According to DFT (PBEsol), Nb₂MoRu₉ (space group P4/mmm) has a volume per atom of 14 Å3/atom.